PBE0 predicts that a manganese dopant on an aluminum site (Mn(Al)) (site 2 of 2) in trigonal GaAlN2 in P3m1 (biaxial ε∥ = +2% on (0001), 25% Mn) has a calculated electronic gap between occupied and empty levels of 0.000 eV, a net spin magnetization integrated over the cell of 4 μB and a highest spin magnetic moment among all atomic sites of 3.481 μB.
HSE03 gives Ni substituting for Mn in Li3MnO2F2 in Cmmm (1 in 4) a calculated electronic gap between occupied and empty levels of 2.552 eV, a net spin magnetization integrated over the cell of 3 μB and a highest spin magnetic moment among all atomic sites of 3.710 μB.